Hg2Se4Si (I-4) | HSE | calculated minimum direct band gap 1.73 eV | calculated Eg^SOC 1.60 eV | calculated lowest direct energy gap with spin–orbit effects 1.60 eV
CeCl2F (C2/c) | r²SCAN+U | volume per atom 24 A^3/atom
CrMnP2 (Pmc21) | r²SCAN | average QTAIM charge of Cr 1.01 e | average QTAIM charge of Mn 0.87 e | average QTAIM charge of P -0.94 e
HfPt3Sc2 (Immm) | r²SCAN | volume per atom 19 A^3/atom
Cu4LaP3 (P4/nmm) | r²SCAN | electronic DOS at the Fermi energy 0.14 per eV per atom
CHf4S5 (C2/m) | r²SCAN | calculated band gap 0.0 eV
ordered Mg2.5Zn0.5PdIn (P4/mbm) | r²SCAN | Pd-site Vzz 3.12 ×10²¹ V/m² | η of the EFG at Pd 0.45 | Pd quadrupolar coupling magnitude 49.8 MHz | highest nuclear quadrupole resonance frequency of palladium 14.4 MHz | Zn-site Vzz -4.50 ×10²¹ V/m² | η of the EFG at Zn 0.00
AuNi4 (I4/m) | r²SCAN + spin-orbit coupling | mL(Ni) with spins along the c direction 0.045 Bohr magnetons | mL(Au) with spins along the c direction 0.033 Bohr magnetons | orbital moment μL of Ni for spins parallel to the a axis 0.045 Bohr magnetons | orbital moment μL of Au for spins parallel to the a axis 0.032 Bohr magnetons